Computed values

Q: What does Boltzmann equation in r2SCAN+rVV10, with Tm's mass set to 123.2 give for Tm2SnTe (space group R-3m) (temperature: 300, mass of: Tm, mass: 123.2)?
A: The mean fractional linewidth ⟨Γ/ω⟩ at T = 300 K from the phonon BTE (r2SCAN, one element assigned a different mass) is 0.63 %, the relative coherence contribution to the lattice thermal conductivity at 300 K (BTE, r2SCAN, one element's mass changed) is 0.80 %, the r2SCAN BTE 4ph share of heat-carrying phonon scattering at T = 300 K with mass substitution on one element is 12.7 % and the mean free path Λ_50 at which the normalized cumulative κ_lat reaches 0.5 (r²SCAN BTE, one element's mass modified, T = 300 K) is 30.2 nm.

Q: What does DFT-r2SCAN give for Sn5Te6 (space group C2/m)?
A: The V/N is 33 Å³/atom.

Task: estimate the perturbation theory (r2SCAN) result for Bi2Sb2Te3Se3 (space group R3m).
Answer: clamped-ion permittivity ε_∞ used for AMSET transport calculations 22.6

Task: estimate the Boltzmann equation in r2SCAN result for tin difluoride (space group P41212) (remark: relaxed again into space group P2_12_12_1, with a volume 10% smaller than its try's).
Answer: mean phonon Γ/ω at 300 K (r2SCAN BTE) 16.90 %

Task: estimate the DFT-r2SCAN result for a (10-10)-oriented hcp hafnium metal surface (space group P63/mmc).
Answer: E_vac − E_F 3.9 eV
In experiments on Hf (P63/mmc), the work function is 3.53 eV (thermal work function, thermionic).

Q: What does DFT-r2SCAN give for B2 YAl?
A: The enthalpy of formation is -0.4 eV atom⁻¹.

Task: estimate the DFT-r2SCAN result for Sm2O2(CN2) (space group P-3m1).
Answer: V/N 15 Å³/atom

Task: estimate the G0W0@r2SCAN result for LiTCB (space group P-43m).
Answer: computed difference between the direct and fundamental G0W0 band gaps without excitonic effects 0.12 eV